Calculated properties

Q: What does PBEsol give for the (001) surface of La5Pt2 (C2/c) (3.6 Å film)?
A: The work function is 2.78 eV.

Q: What does PET-MAD-S 1.6+D3(BJ) (machine-learned potential) give for a Cd substitutional on Al (Cd_Al) (site 4 of 4) in orthorhombic Al₇GaAs₈ (Amm2) (1 out of 21)?
A: The substitution energy is 1.27 eV.

Task: estimate the PBEsol result for HfV6Sn6 (P6/mmm) (remark: without LO-TO splitting).
Answer: highest zone-center phonon 312 cm⁻¹

Q: What does HSE06 give for a neutral Li vacancy (V_Li) (site 1 of 2) in orthorhombic GaLi₃Cs₂O₄ (Ibam) (40-atom host supercell, chemical potentials taken from the elemental phases) (remark: doubtful: it includes the strain energy of another functional's geometry)?
A: The formation energy is 4.83 eV.

Q: What does r2SCAN+D4 give for hexagonal CdSe (remark: doubtful: it includes the strain energy of another functional's geometry)?
A: The formation energy is -0.74 eV per atom.
Experimentally, it has a formation enthalpy of -139 kJ/mol (α, 298.15 K, from vapour pressure at 813-1013 K, Knudsen effusion).

Task: estimate the r2SCAN+rVV10 result for a Pt substitutional on Co (Pt_Co) in trigonal CoZr₆Si₂ (P31m) (1 out of 6).
Answer: density of states within about 0.4 eV of the Fermi level 0.978 states/eV per atom

Q: What does PBEsol give for In substituting for Ga in ScCu9Ga2 (R-3m) (1 in 8)?
A: The substitution energy is -0.09 eV.

Q: What does HSE06 give for a neutral As vacancy (V_As) in tetragonal Cu₆CaAs₂ (P4/mmm) (36-atom host supercell, chemical potentials taken from the elemental phases) (remark: doubtful: it includes the strain energy of another functional's geometry)?
A: The formation energy is 1.01 eV.